r2SCAN meta-GGA predicts that Zn₅Cu₂NbTi₂ [P4/mbm, no. 127] has a states at the Fermi level of 0.45 per eV per atom. r2SCAN meta-GGA predicts that Zr₅Ge₂As₂ [Cmce, no. 64] has a states at the Fermi level of 0.29 per eV per atom. r2SCAN meta-GGA predicts that Pd₁₄NbTi [P4/mmm, no. 123] has a states at the Fermi level of 0.90 per eV per atom. r2SCAN meta-GGA gives Sr2Pt4Zn3Ga [P-4m2] a states at the Fermi level of 0.38 per eV per atom. r2SCAN meta-GGA predicts that Ti3Rh2Pt [Cmmm] has a states at the Fermi level of 0.86 per eV per atom. r2SCAN meta-GGA predicts that Pd₂RhYB [P4/mmm, no. 123] has a states at the Fermi level of 0.67 per eV per atom. r2SCAN meta-GGA predicts that InCo₂Zr₆ [Immm, no. 71] has a states at the Fermi level of 0.85 per eV per atom. r2SCAN meta-GGA predicts that ZnAgCa [Pnma, no. 62] has a states at the Fermi level of 0.55 per eV per atom. r2SCAN meta-GGA predicts that Ga₂AgZr₂ [P4/mbm, no. 127] has a states at the Fermi level of 0.53 per eV per atom. r2SCAN meta-GGA predicts that Mn₃Sb₂ [R-3m, no. 166] has a states at the Fermi level of 0.49 per eV per atom. r2SCAN meta-GGA predicts that Li3TcH6 [Pnnm] has a states at the Fermi level of 0.11 per eV per atom. r2SCAN meta-GGA predicts that PdAgTe [F-43m, no. 216] has a states at the Fermi level of 0.47 per eV per atom. r2SCAN meta-GGA predicts that testibiopalladite (PdSbTe) has a states at the Fermi level of 0.44 per eV per atom. r2SCAN meta-GGA predicts that Rh₂RuNi [Pmmm, no. 47] has a states at the Fermi level of 1.05 per eV per atom. r2SCAN meta-GGA predicts that Pt₆Pd₅W [Immm, no. 71] has a states at the Fermi level of 1.06 per eV per atom. r2SCAN meta-GGA predicts that MoV₃B₄ [Pmm2, no. 25] has a states at the Fermi level of 0.38 per eV per atom. r2SCAN meta-GGA predicts that Cu₅Si₂ [Cmcm, no. 63] has a states at the Fermi level of 0.33 per eV per atom. r2SCAN meta-GGA gives InTa₃B₂ [P6₃/mmc, no. 194] a states at the Fermi level of 0.31 per eV per atom. r2SCAN meta-GGA gives Al₃Pt₂Sc₂Ge [Cm, no. 8] a states at the Fermi level of 0.24 per eV per atom. r2SCAN meta-GGA gives Ti3Pd4Sb4 [Pm] a states at the Fermi level of 0.27 per eV per atom. r2SCAN meta-GGA gives IrAg₂CaF₈ [P2/m, no. 10] a states at the Fermi level of 0.31 per eV per atom. r2SCAN meta-GGA gives Rh₆Fe₃Cr [P2₁/m, no. 11] a states at the Fermi level of 0.75 per eV per atom. r2SCAN meta-GGA gives Al₄Ni₂ScCa [Amm2, no. 38] a states at the Fermi level of 0.49 per eV per atom. r2SCAN meta-GGA predicts that V6W5Cr [Immm] has a states at the Fermi level of 0.76 per eV per atom. r2SCAN meta-GGA predicts that AgRh₂Hf₂ [P4/mbm, no. 127] has a states at the Fermi level of 0.66 per eV per atom. r2SCAN meta-GGA predicts that In₂Pd₂Sr [Pnma, no. 62] has a states at the Fermi level of 0.47 per eV per atom. r2SCAN meta-GGA gives Rh₆Ni₂Cr₃ [P-1, no. 2] a states at the Fermi level of 1.00 per eV per atom. r2SCAN meta-GGA predicts that Al₅GaZr₂ [Pbam, no. 55] has a states at the Fermi level of 0.44 per eV per atom. r2SCAN meta-GGA predicts that Sc2Pt6B [R-3m] has a states at the Fermi level of 0.33 per eV per atom. r2SCAN meta-GGA gives Ca3Ag2Au [Cmmm] a states at the Fermi level of 0.76 per eV per atom. r2SCAN+rVV10 predicts that Mn₄LaSe₈ [R-3m, no. 166] has a states at the Fermi level of 0.52 per eV per atom. r2SCAN meta-GGA predicts that Al₇Cu₅Sc [Imm2, no. 44] has a states at the Fermi level of 0.23 per eV per atom.